First-principles data

Q: What does DFT (PBEsol) give for TaNbO5 (C2/m) (-3.6% uniaxial strain along [010], other dimensions held)?
A: The mean electron mass is 0.71 electron masses.

Q: What does GFN1-xTB (tight binding) give for 6H-SiC (+2% biaxial strain parallel to (0001), zero out-of-plane strain)?
A: The mean electron mass is 0.62 electron masses.
In the lab, unstrained SiC (6H, P63mc) shows an electron mass of 0.69 m_e.

Task: estimate the PBE+D4 result for MgCdZn2O4 (Cm, monoclinic) (-1% isotropic strain within the (001) plane).
Answer: mean electron mass 0.16 electron masses

Q: What does DFT (PBEsol) give for InGaO3 (R-3) (-2.4% biaxial strain in the (0001) plane)?
A: The mean electron mass is 0.20 electron masses.

Task: estimate the PW91 result for a two-dimensional structure of GaTe.
Answer: mean electron mass 0.27 electron masses

Q: What does DFT (r2SCAN) give for Al5PAs4 (R3m, rhombohedral)?
A: The mean electron mass is 0.32 electron masses.

Q: What does DFT (PBE) give for HfZr2TiO8 (P-42m, tetragonal) (remark: doubtful)?
A: The mean electron mass is 1.97 electron masses.

Task: estimate the PBE+D3(BJ) result for Ag2TeO3 (Pma2, orthorhombic).
Answer: mean electron mass 0.70 electron masses